First-principles data

Compound	Case	Functional	Remark	Result
unsupported 6-cation-layer Hf₀.₅Zr₀.₅O₂ (001) slab cleaved from the monoclinic P21/c phase	Hf and Zr in alternate planes, with 1 × (3 O replaced by 2 N) on each face per 27 Å² cell	r2SCAN+rVV10	the same calculation in HSE06 missed its lab check; the k-mesh can miss a band edge	ionisation energy (from the bulk band edge, face with the higher vacuum level) 8.03 eV; ionisation energy (from the bulk band edge, face with the lower vacuum level) 7.95 eV
unsupported 8-cation-layer ZrO₂ (011) slab cleaved from the monoclinic P21/c phase	with 1 × (O replaced by 2 Cl) on each face per 38 Å² cell	r2SCAN+rVV10	the same calculation in HSE06 missed its lab check; the k-mesh can miss a band edge	ionisation energy (from the bulk band edge, mean of both faces) 8.74 eV
rhombohedral HfO₂ (111) slab model (space group R3, No. 146, 4 cation layers, no substrate)	indexed on a 5.1 × 5.1 × 5.1 Å cell, bare, faces named by its polarization as cut	one-shot HSE06 on r2SCAN+rVV10 orbitals and geometries	not checked against measurements; the film left that phase as it relaxed, and what it became depends on the search; the k-mesh can miss a band edge	ionisation energy (polarization's positive face) 6.23 eV; ionisation energy (polarization's negative face) 8.03 eV; electron affinity (polarization's positive face) 1.71 eV; electron affinity (polarization's negative face) 3.51 eV; calculated band gap (counting any surface states) 4.52 eV